Computed values

[DFT (PBEsol)] trigonal CaAl2Si2 (P-3m1): wavenumber of the lowest-lying optical phonon at the Brillouin zone centre (negative if imaginary) = 124.2 cm^-1
[r2SCAN meta-GGA] ferroelectric LiNbO3, -3% uniaxial strain along [1-100]: hole conductivity effective mass (directional harmonic mean) = 1.880 m0, strain energy per atom = 5.592 meV atom⁻¹, uniaxial stress (tension positive) = -5.754 GPa
[r2SCAN meta-GGA] hcp Lu: density of states within about 0.2 eV of the Fermi energy = 1.643 states/eV per atom, mean magnitude of the group velocity on the Fermi surface = 3.030 10⁵ m/s
[r2SCAN meta-GGA] cubic GaAlO3 (Pm-3m): atomic volume = 9.5 Å3/atom